cubic cesium lithium molybdate, Pb(Li), 1 out of 4 | revPBE (remark: doubtful) | net spin moment of the cell 0.958 μB
Al3As2P in Imm2, orthorhombic, V(As)[0], cell size N_atoms = 30 | DFT (PBE) (remark: doubtful) | net spin moment of the cell 1 μB
Ge2BiSbTe5 in Cm, (010) surface, 9.3 Å film | HSE06@PBE (remark: doubtful: differences from other cells or methods may come from unequal k-meshes, smearings or other settings) | electron affinity 4.48 eV
HfO6Sr2Zr in I4/m, tetragonal | DFT (PBEsol) (remark: doubtful: it includes the strain energy of another functional's geometry) | energy of mixing from SrZrO3 and SrHfO3 in the I4/mcm structure -0.021 meV/atom
Mg4Sn3SiN8 in P3m1 | DFT (PBEsol) (remark: doubtful) | formation energy -0.47 eV/atom
zinc-blende cadmium telluride in F-43m, cubic, Cl(Te), 1 out of 16 | r2SCAN meta-GGA (remark: doubtful: it includes the strain energy of another functional's geometry) | substitution energy 0.54 eV
N2TaZr in P-6m2, hexagonal, V(Ta)[0], cell size N_atoms = 36 | SCAN | density of states within about 0.4 eV of the Fermi level 0.343 states/eV per atom
C15 Mo2Zr, B(i)[0], 24-atom host supercell, Zr-rich regime | DFT-LDA (remark: doubtful: it includes the strain energy of another functional's geometry) | formation energy 0.85 eV
Mg2O6SiTi in R3, rhombohedral, V(Ti)[0], 40-atom host supercell, chemical potentials taken from the elemental phases | DFT (PBEsol) | formation energy 14.59 eV
AlN, (110) film, about 11 Å thick, with B for the outermost Al | rSCAN | ionization energy 6.79 eV
As2Ga3P in P3m1, trigonal, V(P)[0] (site 1 of 2), 36-atom host supercell, chemical potentials taken from the elemental phases | PET-OMat-S (machine-learned potential) | formation energy 3.12 eV
Br5ClRu2 in Amm2, orthorhombic, S(Br) (site 3 of 3), 20% S doping | DFT-LDA | density of states within about 0.4 eV of the Fermi level 0.692 states/eV per atom